1. Y2SSe2 (R3m), on the lattice of Bi2SSe2: SevenNet-l3i5+D3(BJ) (machine-learned potential) bulk modulus 31 GPa
2. ScSiTe3 (P-31m): LDA bulk modulus 29 GPa
3. Ga2Al4AsP5 (P3m1): GAM bulk modulus 79 GPa
4. Nb8Rh (I4/mmm): MACE-MPA-0 (machine-learned potential) bulk modulus 199 GPa